[r²SCAN] Sc₃Ru₂Cu (110) (P4/mmm, No. 123), 4.5 Å film: density of electronic states g(E) within roughly 0.2 eV on either side of the Fermi level = 0.831 states/eV per atom
[GGA-PBEsol] Hf₂Co₅B₄ (Fmmm, No. 69), Au_Co defect (site 1 of 3), 1 in 15: substitutional energy = 2.77 eV